Computed values

Task: estimate the r²SCAN result for triclinic AgMnPd₄ in P-1 (in the MnPd₄Cu lattice).
Answer: density of states N(E) averaged over approximately E_F ± 0.4 eV 0.620 states/eV per atom and maximum spin magnetic moment on a single atom 4.208 μB

Q: What does DFT-LDA give for cubic Mg₆W in Fm-3m?
A: The atomic volume is 21.0 Å³/atom.